Simulation summary

[r²SCAN+rVV10] rhombohedral Bi2Te3 (R-3m), Ta on Bi's site: Bader charge of the Ta atom in charge state +2 = 1.57 e, Bader charge of the Ta atom in charge state +1 = 1.45 e, Bader charge of the Ta atom in charge state 0 = 1.30 e
[r2SCAN] rocksalt-structured GaN with 12.5% of its cation sites taken by Li and 12.5% by Ta, fully relaxed, single Ga36Li6Ta6N48 SQS (remark: the same calculation in r2SCAN+rVV10 missed its lab check): energy referenced to the wurtzite polymorph = 424.1 meV per formula unit
[ωB97M-V/SMD//B3LYP-D4] breaking of the Si-O bond in a cluster model of SiO2, Si(OH)F2-OSiH3, on reaction with OH⁻ in the aqueous phase, cluster-continuum, 1 added explicit waters, etchant at 1 M, addition–elimination via an adduct (remark: this method missed its lab check; the change with temperature is unreliable; with so few waters the barrier may be far off): activation free energy at 80 °C (largest rise from the reactants or any earlier minimum) = 65.6 kJ/mol, per-bond log10 TST rate (rate in s⁻¹) for 1 M etchant at T = 80 °C = 3.2
[PBEsol] cobalt disilicide (Fm-3m), chlorine atoms randomly occupying cobalt lattice sites, Co-site fraction 9%, overall site fraction 2.9/100 (remark: many defects may have changed form on relaxing): typical nearest-neighbor distance d(Cl–Cl) = 4.76 Å, typical d_NN(Cl→Co) = 3.45 Å, typical d_NN(Cl→Si) = 2.34 Å, typical nearest-neighbor distance d(Co–Co) = 3.74 Å, typical d_NN(Co→Si) = 2.23 Å, typical nearest-neighbor distance d(Si–Si) = 2.55 Å
[r²SCAN+rVV10] AlN(0001) at θ(F) = 0.75 ML with respect to top-layer Al, with 2.0 × 10¹⁴ HF cm⁻² adsorbed, 1.00 nm² supercell (remark: a rebuilt layer, which a real surface needn't reach; from a provisional projection; the polar slab has an unscreened field): mean F-Al ICOHP for added F bonded to 1 Al = -7.54 eV, ⟨ICOBI⟩(F–Al), added F, CN_Al = 1 = 0.59
[HSE06] gallium vacancy near the heterointerface of pseudomorphic Al0.5Ga0.5N grown on GaN(0001), d = 1.6 Å from interface 2 into GaN, (000-1) N-face of GaN abutting Al0.5Ga0.5N, NN: 4 N (remark: one site in one model; the defect moves or rebonds away from this site): net magnetic moment (spin only) in charge state +4 = 1 μ_B, minimum nitrogen–nitrogen separation across the vacancy in the +4 charge state = 1.26 Å, largest local magnetic moment by Hirshfeld analysis, on N, charge state +4 = 0.75 μ_B
[TASK] near-interface Ga vacancy, Si3N4 on the polar faces of Al0.25Ga0.75N, depth 3.2 Å in Al0.25Ga0.75N from interface 1 between metal-polar (0001) Al0.25Ga0.75N and Si3N4 (remark: one site in one model; the defect moves or rebonds away from this site; the same calculation in HSE06 missed its lab check): thermodynamic charge-state transition energy (+3/0) from the valence band top of Al0.25Ga0.75N = 0.24 eV
[r²SCAN-D4/SMD//B3LYP-D4] the aqueous cleavage of the Si-O bond of Si(OH)3-OH by HF2⁻, 4 further explicit waters, etchant at 1 mol/L, associative path (remark: this method missed its lab check; the change with temperature is unreliable): per-bond log10 TST rate (rate in s⁻¹) for 1 M etchant at T = 80 °C = 5.2
[PBEsol + Kubo-Greenwood] titanium monosilicide (Pnma), titanium atoms randomly occupying silicon lattice sites, 3.1 per 100 lattice sites, i.e. 6% of the Si sublattice, ferromagnetic initialization, static lattice, directionally averaged (remark: may be somewhat high, as the method gives the perfect crystal a resistivity too; the host has few or slow carriers, so it may be off severalfold; relaxed without spin): single-spin-channel residual resistivity ρ_0 (spin parallel to the initial magnetisation) = 310 uOhm cm, residual resistivity ρ_↓ of the spin channel antiparallel to the initial magnetic moments = 320 uOhm cm
[rev-vdW-DF2] Cl occupying an interstitial site under the Si-terminated (021) face of C49-TiSi2, axes a < c < b, 1.2 Cl atoms/nm², most stable site up to 2.37 Å deep (remark: the real surface would probably be partly covered by its own adatoms; metastable, as a structure with a displaced host atom lies over 1 eV lower): frozen-host frequency of the lowest-lying of the three vibrational modes of the chlorine atom = 197 cm^-1, middle of the three vibrational frequencies of Cl (host atoms fixed) = 275 cm^-1, Cl local vibrational mode (LVM) frequency, highest of three, host frozen = 371 cm^-1
[r²SCAN ΔSCF on r²SCAN+rVV10 geometries] pristine p(2×2)-reconstructed Ge(100) with buckled dimers, S atom (in SH; bonded to H, and to Ge of the surface) of the adsorbed product of the step H2S → SH* + H* (H2S dissociates at a bond to H), adsorbed at an areal density of 0.78/nm² (remark: its lab check passed, but had no case like this; the product may have lower forms): S 2p3/2 core-level binding energy (CLBE, from the surface's pre-adsorption vacuum level, aligned to one measured peak) = 166.76 eV
[r²SCAN+rVV10] non-crystalline Al3O3N, reaction Al-N + NH3 → Al-NH2 + H-N of one molecule with one Al-N bond, r(Al–N) = 2.04 Å, one bond selected for low E_TS, attacked Al CN = 1 (O) + 3 (N), leaving N CN = 4 (Al), θ(Al–N–Al) = 107°/110°/112° to this bond (remark: a learned potential made the glass; other bonds change too): ΔZPE of the pre-reaction complex (vs. free molecule + bare glass) = 0.19 eV, ΔZPE‡ relative to the separated gas molecule and glass host = 0.03 eV, zero-point energy correction to the reaction energy (relative to the free gas and the empty glass) = 0.19 eV